r²SCAN predicts that CuBe2BS4 in #82 has a magnetic moment per atom of 0.00 Bohr magnetons per atom. r²SCAN+rVV10 predicts that Tl2TeO3 in P-3 has a magnetic moment per atom of 0.00 Bohr magnetons per atom. r²SCAN gives La4Pt2Au in #122 a magnetic moment per atom of 0.00 Bohr magnetons per atom. r²SCAN+rVV10 gives RaPoO3 in Pm-3m a magnetic moment per atom of 0.00 Bohr magnetons per atom.